When tetragonal CsLiZnSe2 (cesium lithium zinc selenide) (space group I-4m2) is calculated with DFT (PBEsol), the Debye temperature from elastic constants is 225.6 K.
We ran DFT (PBEsol) on orthorhombic IrCoSi2 (iridium cobalt silicide) (space group Pmn21) and found that its Debye temperature from elastic constants is 456.9 K.
We ran r2SCAN meta-GGA on rhombohedral Sr-Pt-Cu compound Sr2PtCu (space group R3m) and found that its Debye temperature from elastic constants is 148.0 K.
When rhombohedral CrNiO3 (chromium nickel oxide) (space group R-3) is calculated with DFT (PBEsol), the Debye temperature from elastic constants is 607.3 K.